Calculated properties

- S substituting for Ti at the coincidence interface of C54 TiSi2(001) with bcc Ta(110), area per solute atom 1.18 nm², surface unit cell ratio 6:15, rotation angle 10.7°, Ta strain 1.6% and 0.2%, axis convention a < b < c: PBEsol (remark: not checked against measurements; an idealized interface, with no sites tried inside the Ta) energy change on moving the solute from a substitutional site in bulk TiSi2 to the most stable segregation site -3.15 eV
- As substituting for Si at the coincidence interface of C54 TiSi2(001) with Ru(0001), one solute atom per 0.79 nm², matched at 1:3 surface cells, rotated by 29.9°, Ru strained by 2% and 1.4%, with a the shortest axis and c the longest: r2SCAN (remark: not checked against measurements; an idealized interface, with no sites tried inside the Ru) energy change on moving the solute from a substitutional site in bulk TiSi2 to the most stable segregation site -0.07 eV
- Si substituting for Ti at the coincidence interface of C54 TiSi2(001) with two sheets of graphene, substituting on the most compressed Ti site, one antisite atom per 0.59 nm², matched at 1:4 surface cells, rotated by 0.1°, graphene strained by -2.8% and -3.4%, with a the shortest axis and c the longest: r2SCAN+rVV10 (remark: not checked against measurements; an idealized interface, with no sites tried inside the graphene; the antisite atom relaxes over 1 Å off that site) bulk-to-segregation-site energy difference for the solute, substitutional in bulk TiSi2 as reference (negative = exothermic segregation) -2.68 eV
- Mg-for-Si substitution at the (011) twin interface in TiSi2 with the C54 structure, solute coverage of one atom per 1.13 nm², a < b < c setting: RPBE (remark: not checked against measurements) energy change on moving the solute from a substitutional site in bulk TiSi2 to the most stable segregation site 0.01 eV
- Si substituting for Ti at the coincidence interface of C54 TiSi2(001) with Ti-terminated TiN(111), one antisite atom per 1.38 nm², matched at 7:19 surface cells, rotated by 4.2°, TiN strained by -3.1% and -3.6%, with a the shortest axis and c the longest: r2SCAN (remark: not checked against measurements; an idealized interface, with no sites tried inside the TiN; the host has moments that may be an artifact; the interface was relaxed in a higher electronic state) energy change on moving the solute from a substitutional site in bulk TiSi2 to the most stable segregation site -3.30 eV
- S substituting for Ti at the metastable form of the coincidence interface of C54 TiSi2(001) with N-terminated wurtzite AlN(000-1), substituting for Ti 1.0 Å from the interface plane, one solute atom per 0.79 nm², matched at 4:9 surface cells, rotated by 0.1°, AlN strained by 2.5% and 1.9%, with a the shortest axis and c the longest: r2SCAN (remark: not checked against measurements; an idealized interface, with no sites tried inside the AlN; the clean interface may be only metastable; the solute relaxes over 1 Å off that site) bulk-to-segregation-site energy difference for the solute, substitutional in bulk TiSi2 as reference (negative = exothermic segregation) -3.45 eV
- Mn substituting for Si at the coincidence interface of C54 TiSi2(001) with Si-terminated 3C-SiC(111), substituting for Si 1.1 Å from the interface plane, one solute atom per 0.59 nm², matched at 3:7 surface cells, rotated by 10.7°, SiC strained by 1.6% and 1%, with a the shortest axis and c the longest: r2SCAN (remark: not checked against measurements; an idealized interface, with no sites tried inside the SiC) bulk-to-segregation-site energy difference for the solute, substitutional in bulk TiSi2 as reference (negative = exothermic segregation) -1.15 eV
- S substituting for Si at the coincidence interface of C54 TiSi2(001) with Ta-terminated WC-type TaN(0001), substituting for Si 3.3 Å from the interface plane, one solute atom per 1.38 nm², matched at 7:19 surface cells, rotated by 4.2°, TaN strained by -1.2% and -1.8%, with a the shortest axis and c the longest: r2SCAN (remark: not checked against measurements; an idealized interface, with no sites tried inside the TaN; the host has moments that may be an artifact) bulk-to-segregation-site energy difference for the solute, substitutional in bulk TiSi2 as reference (negative = exothermic segregation) -0.53 eV